compound, symmetry, functional, ρ [g/cm3], energy relative to competing phases [meV atom⁻¹], E_coh [eV/atom], total density of states (TDOS) at E_F [per eV per atom]
Bi₃Sc₄Te, Cmmm, r2SCAN+rVV10, 7.36, 13, 4.36, 0.31